Simulation summary

- Sr2CoO2Cl2 (space group I4/mmm): r2SCAN+U+rVV10 formation energy per atom -2.52 eV per atom
- RbSc(CO3)2 (space group R-3): r2SCAN formation energy per atom -2.27 eV per atom
- TbMnWO6 (space group P2_1): r2SCAN+U formation energy per atom -2.70 eV per atom
- TiNbO4 (space group C2/m): r2SCAN+D4 formation energy per atom -3.09 eV per atom